r2SCAN gives CoIr2PdSi2Ge2 (space group P1) (2 + 2 superlattice) a mean interatomic distance between silicon and its 6 nearest neighbouring atoms of 2.421 angstrom.

r2SCAN gives AlGaSe3 (space group Pmm2) (superlattice with a 1 + 1 repeat) a volume per atom of 25.3 Å³/atom.

r2SCAN predicts that Na2SrCaSb2 (space group P-4m2) (3 + 3 superlattice) has a ΔHf of -0.96 eV atom⁻¹.

PBEsol gives CrHfN2 (space group I41/amd) a unit cell dimension a of 4.361 angstrom, a c of 8.541 angstrom, a ρ of 10.57 g/cc, a mean nearest-neighbour distance of 2.110 angstrom and a mean interatomic distance between nitrogen and its 6 nearest neighbouring atoms of 2.166 angstrom.

DD-RSH-CAM gives Ag2AlFeCl6I2 (space group P1) (1 + 1 superlattice) a magnetic moment of 0.42 μ_B/atom.

LDA predicts that AuPd2Sn (space group Fm-3m) has a density of states N(E) averaged over approximately EF ± 0.4 eV of 0.438 states/eV per atom.

r2SCAN predicts that AsIr2LaSi (space group I4mm) has a R(589 nm) of 46.20 %, a refractive index at 589 nm of 3.058, an extinction coefficient k at 589 nm of 2.504, a refractive index at 193 nm of 2.102 and an extinction coefficient k at 193 nm of 2.089.

RPA@r2SCAN gives CoHf2Pd (space group Amm2) a ΔHf of -0.47 eV atom⁻¹.

PBEsol predicts that Br2ILa (space group P21/m) has a ΔHf of -2.06 eV atom⁻¹.

PBEsol predicts that Pt4CuAuIn2 (space group P4/nmm) (2 + 2 superlattice) has a computed bandgap energy of 0.00 eV.

r2SCAN gives CGa2NY6 (space group P4/mmm) (superlattice with a 1 + 1 repeat) a density of states N(E) averaged over approximately EF ± 0.4 eV of 0.299 states/eV per atom.

PBEsol+DMFT gives a sheet of Ni3GaTe2 (two layers, turned 180°, Te over Ni) a largest paramagnetic-state d-shell local moment at long times of 0.084 μ_B, a largest instantaneous d-shell magnetic moment of 0.999 μ_B and a ratio of the quasiparticle effective mass to the band mass of 1.316.

HSE06 predicts that CoGeSiV (space group P21/m) (superlattice with a 2 + 2 repeat) has a computed bandgap energy of 0.00 eV.

HSE06 predicts that NbTi (space group P-3m1) (superlattice with a 4 + 4 repeat) has a density of states N(E) averaged over approximately EF ± 0.4 eV of 0.937 states/eV per atom.

PBEsol predicts that Cd2S2SeTeZn2 (space group P-4) (superlattice with a 2 + 2 repeat) has an optical absorption threshold at 10 per micron of 2.352 eV, a R(589 nm) of 26.84 %, a refractive index at 589 nm of 3.110, an extinction coefficient k at 589 nm of 0.335, a refractive index at 193 nm of 1.928 and an extinction coefficient k at 193 nm of 2.091.

PBEsol+DMFT gives Ge2Ni (space group Fm-3m) a largest paramagnetic-state d-shell local moment at long times of 0.034 μ_B, a largest instantaneous d-shell magnetic moment of 0.985 μ_B and a ratio of the quasiparticle effective mass to the band mass of 1.103.